DFT results

Crystal & System & Method & Shortest bond length Ti-N [Å] & Longest bond length Ti-N [Å] & Bond length Ti-Cl (to the adsorbate) [Å] \\
\hline
bare TiN(100) surface & surface Ti atom (bonded to 5 N, and to Cl of the adsorbate; level with the adsorbate-free surface's top heavy atom; one of 2 alike) beside intact adsorbed MoO2Cl2, coverage = 0.86/nm2 & r2SCAN+rVV10 & 2.08 & 2.15 & 2.46 \\